First-principles data

When the (110) B2 Co1 Fe2 Pt1 surface (space group Fmm2) (film 3.7 angstroms in thickness) is calculated with GGA-PBEsol, the surface energy σ is 2.37 J/m2. We ran PBEsol+D3(BJ) on the (010) Ag1 Ca1 La1 Te3 surface (space group P2_1/m) (film 10.8 angstroms in thickness) (remark: doubtful: it includes the strain energy of another functional's geometry) and found that its surface energy σ is 1.05 J/m2. When the (11-20) Ga1 Mg1 Zn1 surface (space group P-6m2) (film 8.7 angstroms in thickness) is calculated with r²SCAN, the surface energy σ is 0.92 J/m2. We ran HSE on the (100) Rh1 Ru3 surface (space group Imm2) (film 8.1 angstroms in thickness) (remark: doubtful: it includes the strain energy of another functional's geometry) and found that its surface energy σ is 3.52 J/m2. We ran PET-OMat-S (machine-learned potential) on the (100) Cu2 Si2 Sr1 surface (space group I4/mmm) (film 6.2 angstroms in thickness) and found that its surface energy σ is 1.00 J/m2. When the (110) surface of FeZn (space group P4/mmm) (10.7 Å film) is calculated with HSE (remark: doubtful: it includes the strain energy of another functional's geometry), the surface energy σ is 1.60 J/m2. When the (010) Ag1 Cu1 Ge1 Se3 surface (space group Cc) (film 18.1 angstroms in thickness) is calculated with PET-MAD-S 1.6 (machine-learned potential), the surface energy σ is 0.33 J/m2. When the (010) Ca3 Sr4 Zn2 surface (space group C2/m) (film 8.5 angstroms in thickness) is calculated with WC (remark: doubtful: it includes the strain energy of another functional's geometry), the surface energy σ is 0.70 J/m2. We ran MACE-MPA-0 (machine-learned potential) on the (010) As2 Au1 In1 surface (space group C2/m) (film 3.7 angstroms in thickness) and found that its surface energy σ is 0.37 J/m2. We ran HSE on the (10-10) Ga2 Ru1 Y6 surface (space group P-62m) (film 6.7 angstroms in thickness) (remark: doubtful: it includes the strain energy of another functional's geometry) and found that its surface energy σ is 1.13 J/m2. We ran HSE on the (11-20) surface of Ti2InN (space group P63/mmc) (4.6 Å film) (remark: doubtful: it includes the strain energy of another functional's geometry) and found that its surface energy σ is 1.83 J/m2. When the (010) surface of RhNbO4 (space group P2/c) (5.7 Å film) is calculated with HSE, the surface energy σ is 1.41 J/m2. When the (100) surface of WRhNi6 (space group I4/mmm) (3.6 Å film) is calculated with GGA-PBEsol, the surface energy σ is 2.67 J/m2. We ran r²SCAN on the (11-20) surface of Li2UN2 (space group P-3m1) (5.2 Å film) (remark: doubtful: it includes the strain energy of another functional's geometry) and found that its surface energy σ is 1.33 J/m2. When the (001) surface of KHSe3 (space group P-1) (12.6 Å film) is calculated with GGA-PBEsol, the surface energy σ is 0.21 J/m2. When the (110) Hf4 Mo1 Pd1 surface (space group P4/mmm) (film 11.7 angstroms in thickness) is calculated with HSE (remark: doubtful: it includes the strain energy of another functional's geometry), the surface energy σ is 1.82 J/m2. When the (110) Bi2 Ga1 In1 surface (space group C2/m) (film 12.8 angstroms in thickness) is calculated with GGA-PBEsol, the surface energy σ is 0.46 J/m2. We ran r2SCAN+rVV10 on the (100) Al1 As1 In2 Sb2 surface (space group I-4m2) (film 4.4 angstroms in thickness) and found that its surface energy σ is 0.55 J/m2. When the (100) Al1 Hf4 P1 surface (space group I422) (film 13.1 angstroms in thickness) is calculated with GGA-PBEsol, the surface energy σ is 2.51 J/m2. When the (010) surface of Ti3Ru (space group Cmcm) (8.8 Å film) is calculated with r2SCAN+rVV10+SOC (remark: doubtful: it includes the strain energy of another functional's geometry), the surface energy σ is 2.30 J/m2. When the (100) surface of MgPbS2 (space group C2/m) (14.0 Å film) is calculated with GGA-PBEsol, the surface energy σ is 0.23 J/m2. We ran HISS on the (010) Cu3 In2 Pd4 surface (space group C2/m) (film 6.0 angstroms in thickness) (remark: doubtful: it includes the strain energy of another functional's geometry) and found that its surface energy σ is 1.31 J/m2. When the (11-20) Au4 Ca1 In2 Mg1 surface (space group R-3m) (film 4.8 angstroms in thickness) is calculated with PET-OMat-S (machine-learned potential), the surface energy σ is 0.59 J/m2. We ran GGA-PBEsol on the (100) surface of NiSi (nickel monosilicide) (space group Pmmn) (film 5.9 angstroms in thickness) and found that its surface energy σ is 1.79 J/m2. When the (100) surface of SrLa2Sn2 (space group P4/mbm) (13.5 Å film) is calculated with LDA (remark: doubtful: it includes the strain energy of another functional's geometry), the surface energy σ is 1.07 J/m2. We ran EAM (force field) on the (11-20) Ag3 Pt1 surface (space group R-3m) (film 8.4 angstroms in thickness) and found that its surface energy σ is 1.35 J/m2. When the (110) Mo1 W5 surface (space group P4/mmm) (film 8.9 angstroms in thickness) is calculated with r2SCAN+SOC, the surface energy σ is 3.48 J/m2. When the (110) surface of InGaAlP3 (space group Cmc21) (3.9 Å film) is calculated with HSE, the surface energy σ is 0.60 J/m2. We ran r2SCAN+SOC on the (11-20) surface of Sc4Ir2Si (space group R-3m) (11.3 Å film) (remark: doubtful: it includes the strain energy of another functional's geometry) and found that its surface energy σ is 1.48 J/m2. We ran GGA-PBEsol on the (100) Ba1 Si1 Sr1 surface (space group Pnma) (film 12.6 angstroms in thickness) and found that its surface energy σ is 0.55 J/m2. When the (010) Cr1 Mo1 surface (space group Cmmm) (film 6.4 angstroms in thickness) is calculated with GGA-PBEsol (remark: doubtful), the surface energy σ is 3.12 J/m2. We ran HSE03 on the (110) Fe4 Rh1 Zr5 surface (space group P4/mmm) (film 8.9 angstroms in thickness) (remark: doubtful: it includes the strain energy of another functional's geometry) and found that its surface energy σ is 1.62 J/m2.